{"formula": "Ni2CuB", "sg": "No. 12", "xc": "r²SCAN", "atomic volume [Å3/atom]": 9.5}